Task: estimate the CCSD(T)//ωB97X-D3(BJ) result for the process LuBr₂(g) + e⁻ → LuBr(g) + Br⁺(g) + 2e⁻ (remark: not checked against measurements).
Answer: thermodynamic energy threshold E_thr at 0 K 15.39 eV

Task: estimate the B2GP-PLYP-D3(BJ)//ωB97X-D3(BJ) result for the gas-phase dissociative electron attachment e⁻ + 2-C4F8 → CF3CFCCF3⁻ + F (parent molecule: (E)-octafluoro-2-butene) (remark: not checked against measurements).
Answer: thermodynamic energy threshold E_thr at 0 K 1.71 eV

Q: What does B2GP-PLYP-D3(BJ)//ωB97X-D3(BJ) give for the gas-phase dissociative electron attachment e⁻ + GaMe3(CO) → GaMe2(CO)⁻ + CH3 (remark: not checked against measurements)?
A: The thermodynamic energy threshold E_thr at 0 K is 2.12 eV.

Task: estimate the B2GP-PLYP-D3(BJ)//ωB97X-D3(BJ) result for the gas-phase ion-pair formation e⁻ + C2HF3 → CF2=CH⁺ + F⁻ + e⁻ (parent molecule: trifluoroethylene) (remark: not checked against measurements; a ground state's spin is unsure).
Answer: thermodynamic energy threshold E_thr at 0 K 11.90 eV

Task: estimate the CCSD(T)//ωB97X-D3(BJ) result for the reaction POI₂(g) + e⁻ → PI₂⁺(g) + O(g) + 2e⁻ (remark: not checked against measurements).
Answer: thermodynamic energy threshold E_thr at 0 K 12.89 eV

Task: estimate the ωB97M-V//ωB97X-D3(BJ) result for the gas-phase DI process e⁻ + CH₂=NH → 2e⁻ + HCNH⁺ + H (parent molecule: methanimine).
Answer: thermodynamic energy threshold E_thr at 0 K 11.09 eV

Q: What does ωB97M-V//ωB97X-D3(BJ) give for the electron-attachment-induced fragmentation of vapor-phase NiBr₂ into NiBr⁻ and neutral Br (remark: not checked against measurements; a ground state's spin is unsure)?
A: The thermodynamic energy threshold E_thr at 0 K is 1.66 eV.

Task: estimate the B2GP-PLYP-D3(BJ)//ωB97X-D3(BJ) result for the gas-phase dissociative ionization e⁻ + GaHFCl → GaHF⁺ + Cl + 2 e⁻ (remark: not checked against measurements).
Answer: thermodynamic energy threshold E_thr at 0 K 12.23 eV

Q: What does B2GP-PLYP-D3(BJ)//ωB97X-D3(BJ) give for the gas-phase dissociative ionization e⁻ + Ir(chd) → Ir⁺ + chd + 2 e⁻ (chd: 1,3-cyclohexadiene) (remark: not checked against measurements; includes a large, rough spin-orbit shift; a ground state's spin is unsure)?
A: The thermodynamic energy threshold E_thr at 0 K is 11.39 eV.

Task: estimate the ωB97M-V//ωB97X-D3(BJ) result for the gas-phase dissociative ionization e⁻ + WO2Br2 → WO2Br + Br⁺ + 2 e⁻ (remark: not checked against measurements).
Answer: thermodynamic energy threshold E_thr at 0 K 15.53 eV

Q: What does CCSD(T)//ωB97X-D3(BJ) give for the EI fragmentation Ru(CO)₂ + e⁻ → [CO]⁺ + Ru(CO) + 2e⁻ (gas phase) (remark: not checked against measurements)?
A: The thermodynamic energy threshold E_thr at 0 K is 15.90 eV.

Q: What does PBE0-D3(BJ)//ωB97X-D3(BJ) give for the gas-phase dissociative electron attachment e⁻ + WO2(NMe2)2 → WO(NMe2)2⁻ + O (remark: not checked against measurements)?
A: The thermodynamic energy threshold E_thr at 0 K is 6.84 eV.

Q: What does B2GP-PLYP-D3(BJ)//ωB97X-D3(BJ) give for the gas-phase dissociative ionization e⁻ + PH2(SH) → PH(SH)⁺ + H + 2 e⁻ (remark: not checked against measurements)?
A: The thermodynamic energy threshold E_thr at 0 K is 11.20 eV.

Task: estimate the B2GP-PLYP-D3(BJ)//ωB97X-D3(BJ) result for the gas-phase dissociative electron attachment e⁻ + GaH2(OH) → GaH2 + OH⁻ (remark: not checked against measurements).
Answer: thermodynamic energy threshold E_thr at 0 K 2.89 eV

Q: What does ωB97M-V//ωB97X-D3(BJ) give for the gas-phase dissociative ionization e⁻ + RhCl(OH) → Rh(OH)⁺ + Cl + 2 e⁻ (remark: not checked against measurements; a ground state's spin is unsure)?
A: The thermodynamic energy threshold E_thr at 0 K is 11.85 eV.

Q: What does PBE0-D3(BJ)//ωB97X-D3(BJ) give for the process SiCl₃(OH)(g) + e⁻ → SiCl₂(OH)(g) + Cl⁺(g) + 2e⁻ (remark: not checked against measurements)?
A: The thermodynamic energy threshold E_thr at 0 K is 17.65 eV.

Q: What does r²SCAN-D4//ωB97X-D3(BJ) give for the process SnH₃(NiPr₂)(g) + e⁻ → SnH₂(NiPr₂)(g) + H⁺(g) + 2e⁻ (remark: not checked against measurements)?
A: The thermodynamic energy threshold E_thr at 0 K is 16.39 eV.

Task: estimate the PBE0-D3(BJ)//ωB97X-D3(BJ) result for the gas-phase ion-pair formation e⁻ + CH2SiMe3 → CH3Si(CH)(CH3)2⁺ (rearranged) + H⁻ + e⁻ (parent molecule: trimethylsilylmethyl radical) (remark: not checked against measurements).
Answer: thermodynamic energy threshold E_thr at 0 K 9.38 eV

Task: estimate the r²SCAN-D4//ωB97X-D3(BJ) result for the gas-phase ion-pair formation e⁻ + NEtMe2 → (CH3)2NCHCH3⁺ + H⁻ + e⁻ (parent molecule: ethyldimethylamine) (remark: not checked against measurements).
Answer: thermodynamic energy threshold E_thr at 0 K 8.19 eV

Q: What does CCSD(T)//ωB97X-D3(BJ) give for the gas-phase dissociative electron attachment e⁻ + SbBr2 → SbBr⁻ + Br (remark: not checked against measurements)?
A: The thermodynamic energy threshold E_thr at 0 K is 0.99 eV.

Q: What does PBE0-D3(BJ)//ωB97X-D3(BJ) give for the gas-phase ion-pair formation e⁻ + Ru(CO)4(NCMe) → Ru(CO)3(NCMe)⁻ + CO⁺ + e⁻ (NCMe: acetonitrile) (remark: not checked against measurements)?
A: The thermodynamic energy threshold E_thr at 0 K is 14.44 eV.

Task: estimate the ωB97M-V//ωB97X-D3(BJ) result for the electron-attachment-induced fragmentation of vapor-phase InHI₂ into InI₂⁻ and neutral H (remark: not checked against measurements).
Answer: thermodynamic energy threshold E_thr at 0 K -0.56 eV

Task: estimate the B2GP-PLYP-D3(BJ)//ωB97X-D3(BJ) result for the reaction LaI₂(g) + e⁻ → LaI(g) + I⁻(g) (remark: not checked against measurements; a ground state's spin is unsure).
Answer: thermodynamic energy threshold E_thr at 0 K 1.06 eV

Task: estimate the PBE0-D3(BJ)//ωB97X-D3(BJ) result for the gas-phase dissociative ionization e⁻ + LaCl3(OMe2) → LaCl2(OMe2) + Cl⁺ + 2 e⁻ (remark: not checked against measurements).
Answer: thermodynamic energy threshold E_thr at 0 K 18.45 eV